Calculations on a near-interface V_Si at SiO₂/4H-SiC(112̄0) (5.3 Å into the 4H-SiC from interface 1, at a site bonded to 4 C) with HSE (remark: one site in one model; this method missed its lab check) yield a (-2/-3) charge transition level above the a-SiO₂ VBM of 5.14 eV and an E_CBM(a-SiO₂) − ε(-2/-3) of 2.33 eV.